DFT results

Q: What does RPBE give for CuAl₂ (copper dialuminide) (I4/mcm, tetragonal) (C16-type structure, fully relaxed shear deformation in the (110)[001] system)?
A: The shear component of the Cauchy stress at an imposed shear strain of 1.4% is 0.42 GPa, the shear component of the Cauchy stress at an imposed shear strain of 3.5% is 0.99 GPa, the shear component of the Cauchy stress at an imposed shear strain of 7% is 1.76 GPa, the shear component of the Cauchy stress at an imposed shear strain of 10.5% is 2.32 GPa, the shear component of the Cauchy stress at an imposed shear strain of 14% is 3.71 GPa and the shear component of the Cauchy stress at an imposed shear strain of 17.5% is 4.98 GPa.

Task: estimate the rev-vdW-DF2 result for P (phosphorus) (Cmce, orthorhombic) (black phosphorus structure, a < c < b, shear on (010) along [101], other stresses relaxed).
Answer: shear component of the Cauchy stress at an imposed shear strain of 14% 0.75 GPa, shear component of the Cauchy stress at an imposed shear strain of 14.9% 0.73 GPa, shear component of the Cauchy stress at an imposed shear strain of 15.8% 0.70 GPa and shear component of the Cauchy stress at an imposed shear strain of 17.5% 0.60 GPa

Task: estimate the RPBE result for IrO₂ (iridium oxide) (P4₂/mnm, tetragonal) (rutile-type, [010] shear of (001) planes, otherwise stress-free).
Answer: shear component of the Cauchy stress at an imposed shear strain of 1.4% 1.52 GPa, shear component of the Cauchy stress at an imposed shear strain of 3.5% 3.81 GPa, shear component of the Cauchy stress at an imposed shear strain of 7% 7.62 GPa, shear component of the Cauchy stress at an imposed shear strain of 10.5% 11.4 GPa, shear component of the Cauchy stress at an imposed shear strain of 14% 15.3 GPa and shear component of the Cauchy stress at an imposed shear strain of 17.5% 19.0 GPa

Q: What does GGA-PBEsol give for Be (beryllium) (P6₃/mmc, hexagonal) (under (101̄0)[1̄21̄0] shear, all other stress components relaxed)?
A: The shear component of the Cauchy stress at an imposed shear strain of 15.3% is 14.2 GPa, the shear component of the Cauchy stress at an imposed shear strain of 17.5% is 13.7 GPa and the shear component of the Cauchy stress at an imposed shear strain of 21% is 1.04 GPa.

Task: estimate the GGA-PBEsol result for an ordered alloy with Si substituting for 1 of 8 As atoms in GaAs (gallium arsenide) (F4̄3m, cubic) (F4̄3m Ga₈As₇Si cell, zero net charge, (111)[112̄] shear deformation with all other strains free to relax).
Answer: shear component of the Cauchy stress at an imposed shear strain of 21% 4.37 GPa, shear component of the Cauchy stress at an imposed shear strain of 24.5% 4.73 GPa, shear component of the Cauchy stress at an imposed shear strain of 28% 4.94 GPa, shear component of the Cauchy stress at an imposed shear strain of 29.8% 4.97 GPa, shear component of the Cauchy stress at an imposed shear strain of 31.5% 4.94 GPa and shear component of the Cauchy stress at an imposed shear strain of 35% 4.73 GPa

Q: What does GGA-PBEsol give for Ru (Fm-3m) (in shear on (110) along [1-10], other stresses relaxed)?
A: The shear component of the Cauchy stress at an imposed shear strain of 1.4% is 1.80 GPa, the shear component of the Cauchy stress at an imposed shear strain of 3.5% is 4.55 GPa, the shear component of the Cauchy stress at an imposed shear strain of 7% is 9.65 GPa and the shear component of the Cauchy stress at an imposed shear strain of 10.5% is 15.1 GPa.

Task: estimate the r²SCAN result for GaN (gallium nitride) (F4̄3m, cubic) (under (111)[11̄0] shear, all other stress components relaxed).
Answer: shear component of the Cauchy stress at an imposed shear strain of 1.4% 1.15 GPa, shear component of the Cauchy stress at an imposed shear strain of 3.5% 2.83 GPa, shear component of the Cauchy stress at an imposed shear strain of 7% 5.52 GPa, shear component of the Cauchy stress at an imposed shear strain of 10.5% 7.96 GPa, shear component of the Cauchy stress at an imposed shear strain of 14% 10.1 GPa and shear component of the Cauchy stress at an imposed shear strain of 17.5% 12.0 GPa

Q: What does RPBE give for CdS (cadmium sulfide) (F4̄3m, cubic) (under (111)[112̄] shear, all other stress components relaxed)?
A: The shear component of the Cauchy stress at an imposed shear strain of 21% is 1.81 GPa, the shear component of the Cauchy stress at an imposed shear strain of 24.5% is 1.99 GPa, the shear component of the Cauchy stress at an imposed shear strain of 28% is 2.14 GPa, the shear component of the Cauchy stress at an imposed shear strain of 31.5% is 2.30 GPa, the shear component of the Cauchy stress at an imposed shear strain of 35% is 2.45 GPa and the shear component of the Cauchy stress at an imposed shear strain of 38.5% is 2.59 GPa.

Q: What does GGA-PBEsol give for PtAl₂ (platinum dialuminide) (Fm3̄m, cubic) (fluorite structure, hydrostatically compressed to 8 GPa then sheared on (001) along [110], all other stresses relaxed, zero strain and stress at the pressurized state) (remark: past the first instability in r2SCAN)?
A: The shear component of the Cauchy stress at an imposed shear strain of 10.5% is 4.47 GPa, the shear component of the Cauchy stress at an imposed shear strain of 14% is 5.44 GPa, the shear component of the Cauchy stress at an imposed shear strain of 15.8% is 5.68 GPa, the shear component of the Cauchy stress at an imposed shear strain of 16.6% is 5.73 GPa, the shear component of the Cauchy stress at an imposed shear strain of 17.5% is 5.71 GPa and the shear component of the Cauchy stress at an imposed shear strain of 21% is 5.96 GPa.

Q: What does GGA-PBEsol give for ZrO2 (Pca21) (polar orthorhombic structure, axes b < c < a, in shear on (001) along [010], other stresses relaxed)?
A: The shear component of the Cauchy stress at an imposed shear strain of 1.4% is 1.15 GPa, the shear component of the Cauchy stress at an imposed shear strain of 3.5% is 2.84 GPa, the shear component of the Cauchy stress at an imposed shear strain of 5.2% is 4.22 GPa, the shear component of the Cauchy stress at an imposed shear strain of 6.1% is 4.89 GPa, the shear component of the Cauchy stress at an imposed shear strain of 7% is 5.55 GPa and the shear component of the Cauchy stress at an imposed shear strain of 8.8% is 6.73 GPa.

Q: What does GGA-PBEsol give for TiSi₂ (titanium disilicide) (P6₂22, hexagonal) (C40-type structure, fully relaxed shear deformation in the (0001)[011̄0] system)?
A: The shear component of the Cauchy stress at an imposed shear strain of 1.4% is 1.32 GPa, the shear component of the Cauchy stress at an imposed shear strain of 3.5% is 3.27 GPa, the shear component of the Cauchy stress at an imposed shear strain of 7% is 6.35 GPa, the shear component of the Cauchy stress at an imposed shear strain of 10.5% is 8.98 GPa, the shear component of the Cauchy stress at an imposed shear strain of 14% is 10.8 GPa and the shear component of the Cauchy stress at an imposed shear strain of 17.5% is 12.1 GPa.

Task: estimate the GGA-PBEsol result for Ag (Fm-3m) (in shear on (111) along [1-10], other stresses relaxed).
Answer: shear component of the Cauchy stress at an imposed shear strain of 17.5% 1.58 GPa

Task: estimate the RPBE result for V₂AlC (vanadium aluminum carbide) (P6₃/mmc, hexagonal) (Mₙ₊₁AXₙ structure, (0001) plane sheared along [11̄00], remaining stresses relaxed to zero).
Answer: shear component of the Cauchy stress at an imposed shear strain of 1.4% 2.01 GPa, shear component of the Cauchy stress at an imposed shear strain of 3.5% 4.93 GPa, shear component of the Cauchy stress at an imposed shear strain of 7% 9.24 GPa, shear component of the Cauchy stress at an imposed shear strain of 8.8% 10.9 GPa, shear component of the Cauchy stress at an imposed shear strain of 10.5% 12.1 GPa and shear component of the Cauchy stress at an imposed shear strain of 11.8% 12.5 GPa

Task: estimate the RPBE result for Y2O3 (Ia-3) (bixbyite-type structure, in shear on (011) along [100], other stresses relaxed).
Answer: shear component of the Cauchy stress at an imposed shear strain of 21% 12.1 GPa, shear component of the Cauchy stress at an imposed shear strain of 22% 12.3 GPa, shear component of the Cauchy stress at an imposed shear strain of 22.8% 12.1 GPa, shear component of the Cauchy stress at an imposed shear strain of 23.2% 11.9 GPa, shear component of the Cauchy stress at an imposed shear strain of 23.6% 11.7 GPa and shear component of the Cauchy stress at an imposed shear strain of 24.5% 11.2 GPa

Task: estimate the GGA-PBEsol result for In (indium) (I4/mmm, tetragonal) (bct structure, shear on the (011) plane in the [11̄1] direction, remaining stresses relaxed to zero) (remark: in r2SCAN the structure is unstable, or nearly so, even before it's strained; so low a stress is rough, and there may be a later peak).
Answer: shear component of the Cauchy stress at an imposed shear strain of 1.4% 0.07 GPa, shear component of the Cauchy stress at an imposed shear strain of 3.5% 0.19 GPa, shear component of the Cauchy stress at an imposed shear strain of 7% 0.40 GPa, shear component of the Cauchy stress at an imposed shear strain of 10.5% 0.54 GPa, shear component of the Cauchy stress at an imposed shear strain of 14% 0.62 GPa and shear component of the Cauchy stress at an imposed shear strain of 17.5% 0.62 GPa